First-principles data

When the (114) surface of Pd-Au-In compound Pd4Au3In (I4/mmm) is calculated with DFT-r2SCAN (remark: on (114), next to In and Pd), the energy barrier for dissociating gaseous O2 on the surface (r²SCAN) is 0.46 eV, the energy barrier for O2 dissociation from the molecularly adsorbed state (r²SCAN) is 0.942 eV and the DFT-r2SCAN transition-state energy for bond cleavage in O2 is 0.46 eV.